Computed values

Crystal  Symmetry  System  Theory  Remark  Result
H/InP(110) (single adatom, bare surface)  -  -  transition-state theory on rev-vdW-DF2 with r2SCAN+rVV10's prefactor  the same calculation in r2SCAN+rVV10 missed its lab check on barriers  k_hop,2 per path, second-easiest direction (T = 25 °C) 9e-08 s⁻¹; k_hop,2 per path, second-easiest direction (T = 100 °C) 0.0011 s⁻¹; k_hop,2 per path, second-easiest direction (T = 250 °C) 52 s⁻¹; k_hop,2 per path, second-easiest direction (T = 400 °C) 22000 s⁻¹
A-type La2O3  -  aluminum-nitrogen pair (Al_La–N_O), charge +2, spin 1/2, on the O site with 4 La at a mean 2.39 Å, about C1 symmetry, nucleus: O with 5 La at 2.42 to 2.98 Å, 3.14 Å from the atom with the most spin  HSE06 hybrid DFT  -  a_iso(¹⁷O) -5.95 MHz; anisotropic part b of the ¹⁷O hyperfine interaction (A∥ = a_iso + 2b) -3.67 MHz; ¹⁷O nuclear quadrupole coupling e²Qq/h 1.04 MHz; EFG asymmetry parameter η 0.22; ∫(ρ↑ − ρ↓) dV over the atom's Voronoi cell 0.022 electrons; l = 0 projected spin population in the atom's PAW sphere 0.001 electrons
alpha-quartz SiO2  P3221  S on O's site next to Zr on Si's site, net spin 0 μB at charge 0 and 1 μB at charge -1  HISS  -  generalised configuration coordinate offset ΔQ between the 0 and -1 charge states 4.45 amu^½ Å; largest single-atom relaxation between charge states 0 and -1 0.39 angstrom
Al(C2H5)3 adsorbed on Al-terminated RuAl(100) precovered with 2.5 (EtCp) per nm²  -  1.61 nm² cell  r2SCAN+rVV10//rev-vdW-DF2  the same calculation in rev-vdW-DF2 missed its lab check on clean surfaces  adsorption energy, with more negative values meaning stronger binding -0.88 eV
TiN(111), with a full layer of NH in the places of the next N  -  etch step *NH + HF(g) → F (on 1 Ti) + *NH-H (HF splitting its H-F bond), 0.93 nm² cell  rev-vdW-DF2//r2SCAN+rVV10  not checked against measurements  pre-reaction adsorption energy, negative for a bound state -0.42 eV
rhombohedral Bi2Se3  -  strontium at the bismuth position (Sr_Bi)  DD-RSH-CAM + a hydrogenic model with r2SCAN's band mass  spin-orbit coupling matters here, and is left out; this method missed its lab check  acceptor ionization energy (0/−1) 0.00 eV; trap depth E_c − E_t (0/−1) 0.75 eV
the reaction N2* → 2 N* on Al-terminated D023-ZrAl3(110)  -  -  optB88-vdW//rev-vdW-DF2  the same calculation in rev-vdW-DF2 missed its lab check  activation energy (E_a) relative to the adsorbed reactant state 0.23 eV; apparent activation barrier, referenced to the gas-phase reactant -0.57 eV
reaction Cu(CH3)* → Cu* + CH3* on Al/Cu-terminated η2-CuAl(001) (axes b < c < a)  -  -  rev-vdW-DF2  -  d(Cu–C) at the transition state for the bond being cleaved 3.36 angstrom; magnitude of the imaginary frequency at the transition state in the rigid-slab approximation 52 cm⁻¹; net adsorbate charge at the transition state from Bader analysis -1.27 e; zero-point energy correction to the forward activation energy -0.01 eV
reaction [Ba(H2O)9]²⁺ + HO2⁻ ⇌ [Ba(HO2)(H2O)8]⁺ + H2O in aqueous solution  -  ligand, in any protonation state: peroxide  PBE0-D3(BJ)/SMD//B3LYP-D4 with 12 explicit outer waters  the same calculation in ωB97M-V/SMD missed its lab check; the method's mean absolute error on like measurements is 3.3 log units  base-10 logarithm of the binding constant K at 25 °C 1.0
amorphous Ga-Zn oxide (Ga:Zn = 1:2)  -  O atom (neighbours Ga at 1.95 Å (which has 3 O), Zn at 1.97 Å (4 O), Zn at 1.99 Å (4 O), Zn at 2.03 Å (3 O); 2.3 Å from the defect) at an O vacancy with one H 2.1 Å away (charge 0; as H on metal; the missing O was bonded to 1 Ga and 3 Zn; the metals nearest to the vacant site are Ga at 1.7 Å, Zn at 2.1 Å, Zn at 2.4 Å, Zn at 2.4 Å and Zn at 3.3 Å)  HSE06 on r2SCAN geometries  not checked against measurements; a learned potential made the glass; it may ionize in a larger cell; this form is never the stable one in HSE06  isotropic ¹⁷O hyperfine constant a_iso -105 MHz; ¹⁷O hyperfine tensor eigenvalue closest to zero -95.0 MHz; intermediate-magnitude principal value of the ¹⁷O hyperfine tensor -95.0 MHz; ¹⁷O hyperfine principal value (largest in magnitude) -124 MHz
substitutional Re on the Ti site in amorphous Ti38B25N37  -  sample mean, one value per site  RPBE on r2SCAN geometries  not checked against measurements; a learned potential made the glass; sites were chosen for an easy hop of the host's atom  binding energy to a neighboring Ti vacancy (positive = attractive) -0.13 eV
gas-phase dissociation Nb(iPr)F4⁻ → NbF4⁻ + iPr  -  -  ωB97M-V//ωB97X-D3(BJ)  not checked against measurements  dissociation energy (T = 0 K) 2.06 eV
aqueous cleavage of the Si-O bond of SiF3-OSi(CH3)3 (a cluster model of a silylated oxide or low-k film) by water  -  associative mechanism, in pure water, 3 extra water molecules treated explicitly  r2SCAN-D4/SMD//B3LYP-D4  this method missed its lab check; in ωB97M-V/SMD it lies below a neighboring minimum, so is no barrier from that side  ΔG‡(TS2, H transfer) measured from the separated reactants at 25 °C 13.7 kJ/mol
(La, P) co-doped monoclinic HfO2 (P21/c) with 3.12% La and 3.12% P on the cation sites  -  cell and ions relaxed to zero stress, single Hf30LaPO64 SQS cell  r2SCAN meta-GGA  not checked against measurements  computed VBM–CBM gap (counting any defect levels) 4.8 eV
amorphous In-Ga-Zn oxide (In:Ga:Zn = 3:2:1)  -  O atom (bonded to 3 In and 1 Zn; 3.44 Å from the defect) at interstitial H (charge +1; as a hydroxyl; nearest metals Zn at 2.4 Å, In at 2.6 Å, Zn at 2.8 Å, Ga at 3.2 Å and Ga at 3.4 Å)  r2SCAN meta-GGA  such values missed their lab check; a learned potential made the glass  ¹⁷O quadrupole coupling constant (C_Q) 3.31 MHz; EFG asymmetry parameter η 0.50
rutile SnO2  -  magnesium at the tin position (Mg_Sn), net charge: -1, unpaired electrons: 1  HSE06 hybrid DFT  -  d_NN(Mg–O) 1.98 angstrom; spring constant for stretching between magnesium and the closest oxygen atom 5.4 eV/Å²; magnesium–oxygen separation for the 2nd through 5th closest neighboring oxygen atoms 2.08 angstrom; Mg–O stretching force constant for the 2nd to 5th nearest O atoms 2.3 eV/Å²; Mg–O distance (6th nearest O atom) 2.15 angstrom; Mg–O stretching force constant for the 6th nearest O atom 1.7 eV/Å²
solid C8H20O2Si (SMILES CC(C)(C)[Si](O)(O)C(C)(C)C)  -  C2/c phase, molecular solid, 8 formula units in each primitive cell  rev-vdW-DF2  this method missed its lab check on differences between like compounds; this functional's sublimation energies depend on the pseudopotentials  static sublimation energy without vibrational contributions 115.2 kJ/mol; latent heat of sublimation at 298 K, estimated by subtracting 2RT from the static energy 110.2 kJ/mol; energy cost of breaking up the lattice into free molecules without geometry relaxation 131.3 kJ/mol; molecular relaxation energy (gas-phase minimum minus isolated molecule at its crystal geometry) -16.1 kJ/mol
wurtzite GaN  P6_3mc, hexagonal  interstitial rhodium (Rh_i), charge +1, spin 1, about C3v symmetry, nucleus: N with 4 Ga at 1.92 to 2.13 Å and 1 Rh at 2.22 Å, 2.22 Å from the atom with the most spin, mean of 3 alike  PBEsol on HSE06 geometries  -  ¹⁴N isotropic hyperfine coupling constant 12.6 MHz; nitrogen-14 anisotropic hyperfine parameter (A∥ − a)/2 1.87 MHz; quadrupolar coupling constant C_Q for nitrogen-14 1.19 MHz; ∫(ρ↑ − ρ↓) dV over the atom's Voronoi cell 0.072 electrons
GaAs (F-43m) with Ca replacing 3.12% of the Ga atoms (6.9×10²⁰ cm⁻³)  -  without spin-orbit coupling, periodic arrangement of neutral dopant atoms, undoped bulk r2SCAN cell dimensions  r2SCAN meta-GGA  the same calculation in HSE06 missed its lab check  blue shift of the absorption edge 0.341 eV
amorphous In-Ga-Zn oxide (In:Ga:Zn = 2:1:3)  -  O atom (neighbours Ga at 1.81 Å (which has 4 O), Zn at 2.03 Å (4 O), In at 2.07 Å (5 O)), defect-free, quenched sample 7, 1 eV broadening, energy scale calibrated to ZnO's measured peak  r2SCAN with a full core hole  such values missed their lab check; a learned potential made the glass  oxygen K-edge photoabsorption onset (defined by σ reaching 0.25 Mb) 531.76 eV; absorption-weighted mean photon energy ⟨E⟩ at the O K edge from 528 to 548 eV 538.73 eV; X-ray absorption peak energy E_p (O K edge, 1st of 3 peaks) 533.2 eV; O K-edge XAS peak position (peak 2 of 3) 537.1 eV; E_peak (O K-edge absorption, peak 3 of 3) 540.1 eV
MgZnO2 (Pmc2₁) with 12.5% Sb substitution for Zn (2.6×10²¹ cm⁻³)  -  chemically ordered alloy, supercell of neutral dopants, lattice constants from undoped r2SCAN, m dopant site, SOC not included  HSE06 on r2SCAN geometries  not checked against measurements  computed E_g (undoped host) 3.845 eV
missing O atom near the interface of an Al2SiO5 film on GaN(0001)  -  0.8 Å into the amorphous Al2SiO5 from interface 1, the Ga face, (0001), of GaN against Al2SiO5, total charge 0, reaction: the O vacancy + H2 → 2 H on its cations  r2SCAN+rVV10 + transition-state theory with a kT/h prefactor  one path at one site in one model; not checked against measurements  log10 of the reverse-reaction rate per second with zero-point vibrational energy correction, 125 °C -1.0; log10 of the reverse-reaction rate per second with zero-point vibrational energy correction, 400 °C 4.9
Ru2Al3  I4/mmm, tetragonal  free-standing (110) nanofilm (thickness 0.87 nm), at 300 K, for charge transport in the [1-10] direction in a slab of 4 atomic planes  PBEsol + non-self-consistent spin-orbit coupling on rescaled r2SCAN geometries  not checked against measurements  ballistic conductance per unit width G/W 5.57 G₀/nm; ballistic conductance per unit area 0.497 ×10¹⁵ S/m²; (G_bal/A)/(G_bal/A)_bulk 0.973; fraction of bulk conductivity at the same constant scattering time 0.642
interstitial O near the interface of amorphous HfO2 on amorphous Al2O3  -  1.5 Å into the amorphous Al2O3 from interface 1, bonded to 2 O at charge +2, bonded to 2 Al + 1 Hf at charge -2  HSE06 hybrid DFT  one site in one model; a metastable level; the glass itself may hold the carrier; this method missed its lab check  (+2/+1) charge transition level above the VBM of amorphous HfO2 0.10 eV; E_c − E(+2/+1), amorphous HfO2 5.46 eV; (+2/+1) charge transition level above the VBM of amorphous Al2O3 0.19 eV; E_c − E(+2/+1), amorphous Al2O3 5.25 eV; (+1/0) charge transition level above the VBM of amorphous HfO2 0.06 eV; E_c − E(+1/0), amorphous HfO2 5.49 eV
aqueous cleavage of the Si-Si bond of SiF3-SiH2PH2 (a cluster model of phosphorus-doped silicon) by HF  -  explicit solvation by 3 further H2O, 1 mol dm⁻³ etchant, by an associative mechanism  LC-ωPBE-D3(BJ)/SMD//B3LYP-D4  this method missed its lab check; the change with temperature is unreliable  log10 of the reaction rate per bond in 1/s from the Eyring equation at 80 °C with 1 M etchant -6.5
freestanding Hf0.5Zr0.5O2 membrane with (010) faces and 6 cation layers, derived from the polar oIII polymorph (Pca2_1)  -  polar axis c, Hf and Zr in alternate planes, 2×1 cell, bare, doped with 1 La for Hf and 1 interstitial H per 53 Å² cell, dopants in the outermost cation layer  one-shot HSE06 on r2SCAN+rVV10 orbitals and geometries  not checked against measurements  energy of solution of hexagonal La2O3 with uptake of H2O and formation of monoclinic HfO2 -2.032 eV per La
TiO2(101) (anatase, clean surface)  -  N atom (in C2H6N; bonded to 2 C, and to Ti of the surface) of the adsorbed product of the step Ta(NMe2)5 → Ta(NMe2)4* + NMe2*, adsorption density 0.86 nm⁻²  r2SCAN+rVV10  the product may have lower forms  bond distance R(N–C) 1.45 angstrom; distance from adsorbate N to the bonded surface Ti atom 1.94 angstrom; vertical offset Δz from the highest non-H atom of the pre-adsorption surface 1.5 angstrom
reaction of SiF3-PH2 (a cluster model of phosphorus-doped silicon) with water in aqueous solution that cleaves the Si-P bond  -  associative mechanism, in pure water, 3 extra water molecules treated explicitly  LC-ωPBE-D3(BJ)/SMD//B3LYP-D4  this method missed its lab check; in ωB97M-V/SMD it lies below a neighboring minimum, so is no barrier from that side  ΔG‡(TS2, H transfer) measured from the separated reactants at 25 °C 5.9 kJ/mol
GaSb  F-43m, cubic  primary Ga recoil, struck atom bonded to 4 Sb, 8.29 eV transferred, single event, 144 atoms per cell, 0 K, initial momentum ~3° off [110] and 38° off the direction to a bonded atom, Ga lying 4.3 Å downrange at a lateral offset of 0.2 Å  r2SCAN molecular dynamics  -  potential energy increase ΔU with respect to the ideal lattice after 653.85 fs 5.94 eV; potential energy increase ΔU with respect to the ideal lattice after 976.35 fs 5.25 eV
BAs  F-43m, cubic  uniaxial strain ε_zz, z ⊥ (100), ε_xx = ε_yy = ε_xy = 0  r2SCAN meta-GGA  -  initial uniaxial-strain modulus 287 GPa
ordered GeSe0.75S0.25  P-1, triclinic  bromine at the selenium position (Br_Se), ordered alloy, site 2i, nearest neighbors Ge ×3, mean distance 2.56 Å, μ set to pure-element values  HSE06 hybrid DFT  not checked against measurements  midgap formation energy 0.34 eV; favoured charge state with the Fermi energy at the middle of the band gap 1 e; formation energy in the +1 charge state with the Fermi level at the valence band maximum -0.39 eV; formation energy in the -1 charge state with the Fermi level at the valence band maximum 2.39 eV
Si-C bond-breaking step in the aqueous etch of Si(OH)F2-CH3 (low-k organosilicate glass cluster model) by two HF  -  explicit solvation by 3 extra waters, 1 molar etchant in preassociated form, associative channel  ωB97M-V/C-PCM//B3LYP-D4  this method missed its lab check; the change with temperature is unreliable; B3LYP-D4 and ωB97M-V disagree, so the saddle may be misplaced  base-10 logarithm of the per-bond Eyring rate in s⁻¹ at 80 °C and a pre-associated etchant concentration of 1 mol L⁻¹ -12.0